Calculated properties

transition-state theory on HSE06-D3(BJ)//r2SCAN+rVV10 with a CCSD(T) cluster correction gives the reaction SiH4(g) → SiH3* + H* (dissociative adsorption) at the two atoms of one dimer (bare Si and bare Si) on otherwise H-covered Si(001)-2×1 (2.36 nm² cell) (remark: r2SCAN+rVV10 missed its lab check on barriers) a base-10 logarithm of the per-site rate (s⁻¹, per free site) of barrier crossing from the gas at 1 Torr and 400 °C of 1.7, a base-10 logarithm of the per-site rate (s⁻¹, per free site) of barrier crossing from the gas at 1 Torr and 600 °C of 2.0, a base-10 logarithm of the per-site rate (s⁻¹, per free site) of barrier crossing from the gas at 1 Torr and 800 °C of 2.3, a base-10 logarithm of the per-site rate (s⁻¹, per free site) of barrier crossing from the gas at 1 Torr and 1000 °C of 2.5 and a base-10 logarithm of the rate constant (s⁻¹) at 400 °C, with the adsorbed state as the initial state of 9.6.

transition-state theory on rev-vdW-DF2//r2SCAN+rVV10 gives the reaction O-H* + GaMe3 → O-GaMe2* + CH4 (first ligand exchange) on low-cristobalite SiO$_{2}$(101) with 4.9 single silanol groups per square nanometre (1.63 nm² cell) (remark: r2SCAN+rVV10 missed its lab check on barriers) a base-10 logarithm of the per-site rate (s⁻¹, per free site) of barrier crossing from the gas at 1 Torr and 100 °C of 0.6, a base-10 logarithm of the per-site rate (s⁻¹, per free site) of barrier crossing from the gas at 1 Torr and 200 °C of 0.6, a base-10 logarithm of the per-site rate (s⁻¹, per free site) of barrier crossing from the gas at 1 Torr and 300 °C of 0.6, a base-10 logarithm of the per-site rate (s⁻¹, per free site) of barrier crossing from the gas at 1 Torr and 400 °C of 0.6, a base-10 logarithm of the rate constant (s⁻¹) at 100 °C, with the adsorbed state as the initial state of 5.5 and a base-10 logarithm of the rate constant (s⁻¹) at 200 °C, with the adsorbed state as the initial state of 7.1.